compound; case; functional; shortest Ta-Ru distance [Å]; Bader charge of the Ta solute [e]; expansion normal to the boundary, relative to the clean one [Å]
Ta at the (11-21)[1-100] symmetric tilt grain boundary in hcp Ru; substituting for Ru, 4.77 solute atoms per nm²; DFT-r2SCAN; 2.54; 1.40; 0.09